natrotantite (Na2Ta4O11), tungsten incorporated on the tantalum sublattice, site 6b at 0 0 0 / r2SCAN with HSE06 band edges / number of unpaired electrons per defect of charge -3: 2
Ag5Au2Zn4 (space group C2/m), 197Au Mössbauer spectrum / r²SCAN / QS(Au): -0.67 mm/s / Vzz(Au): -6.22 ×10²¹ V/m² / asymmetry parameter of the electric field gradient at Au: 0.30
Sr0.7Ta0.3O1.45/GaN gate stack / r²SCAN (remark: a learned potential made the glass) / insulator density: 5.335 g/cm³ / optical permittivity of the dielectric: 3.194
CsRbBiF6 (space group P-31c, No. 163) / r²SCAN / E_form: -2.60 eV atom⁻¹
Mg4ZnSe5 (space group R3m, No. 160) / r2SCAN+rVV10 and r2SCAN / hole polaron effective mass: 2.1 m0
RuIrO4 (space group Cmmm, No. 65) / r²SCAN / mean spins by Hirshfeld partitioning (Ru): 0.66 μB
wurtzite BeO (space group P63mc), Li on Be's site next to Li on Be's site / HSE06 (remark: the host may rearrange around Li_Be–Li_Be(+1)) / (+/0) thermodynamic transition level above the valence band edge: 0.35 eV / (+/0) thermodynamic transition level below the conduction band edge: 9.23 eV
Y3PdPtAgIn3 (space group P-6, No. 174) / r²SCAN / Vzz(Pt): 37.9 ×10²¹ V/m² / asymmetry parameter of the electric field gradient at Pt: 0.00